crystal  space group  system  functional  remark  result
tetragonal PdWHf₂  P4/mmm  -  DFT-r2SCAN  -  frequency of the lowest Γ-point optical mode (negative values denote imaginary frequencies) 91.42 cm-1
tetragonal CdCuHf  P4/nmm  -  r²SCAN+SOC  -  theoretical bandgap energy 0.00 eV
rhombohedral RbHg₄P₂Bi  R3̄m  -  r²SCAN+SOC  -  near-Fermi-level density of states (DOS, window half-width ≈ 0.2 eV) 0.207 states/eV per atom
orthorhombic Cu₃Rh  Cmmm  -  PET-OMat-S (machine-learned potential)  -  bulk modulus 168 GPa
NbIrAgPt  Pmmm  -  DFT-PBEsol  -  near-Fermi-level density of states (DOS, window half-width ≈ 0.2 eV) 1.053 states/eV per atom; Fermi-surface average of vF 2.920 10⁵ m/s; Voigt–Reuss–Hill shear modulus 69.29 GPa; Young's modulus (Voigt–Reuss–Hill average) 190.2 GPa; unscreened plasma energy averaged over polarisation directions 4.715 eV; ρ × λ (directional average) 8.394 10⁻¹⁶ Ω m²
monoclinic Ag₂BaSiTeS₂Se  Cm  -  BLYP  doubtful: this method may have relaxed the cell to another structure than the given one  mean atomic volume 29.5 A^3/atom
monoclinic ZnMgK₂STe₂  Cm  -  PET-OMAD-S (machine-learned potential)  -  mean atomic volume 30.1 A^3/atom
triclinic YLaO₄  P1  under biaxial strain of +4.5% in the (010) plane  DFT-r2SCAN  -  static relative permittivity 17.8
monoclinic LaRb₃I₆  C2/m  -  DFT-r2SCAN  -  mean atomic volume 53.3 A^3/atom
rhombohedral AgBa₂P  R3m  -  DFT-r2SCAN  doubtful  hole conductivity effective mass (directional harmonic mean) 1.079 m₀
AgRu7  P4/mmm  -  AM05  -  E_f 0.22 eV per atom
monoclinic Bi₂Si₂O₇  C2/m  -  HLE17  -  theoretical bandgap energy 3.32 eV